We ran harmonic transition-state theory on rev-vdW-DF2 on the reaction Si2H6* → SiH3SiH2* + H* on Ru(10-15) precovered with 5.9 Si per nm² (1.35 nm² cell) (remark: this method missed its lab check on clean surfaces' barriers; an adsorbate has partly split) and found that its common logarithm of the rate constant of the back reaction in s⁻¹ per site, at 300 °C and unit coverages is 3.9.
We ran harmonic transition-state theory on optB88-vdW//rev-vdW-DF2 on splitting of Rh(CH2CHCH2)(CO)2* into co-products Rh(CO)2* and CH2CHCH2* on the (111) face of rhodium (remark: the same calculation in rev-vdW-DF2 missed its lab check on barriers; a ligand is bound by another atom than usual; DFT didn't follow the whole path) and found that its common logarithm of the rate constant of the back reaction in s⁻¹ per site, at 300 °C and unit coverages is 7.1.